[rev-vdW-DF2] reaction AlCpCl2* → AlCl2* + (Cp)* on Al-terminated D023-ZrAl3(110): Al-C distance in the transition state (breaking bond) = 2.40 Å, magnitude of the transition state's imaginary frequency (rigid slab) = 32 cm-1, net Bader charge on the adsorbate in the transition state = -1.41 e, zero-point correction to the forward barrier = -0.04 eV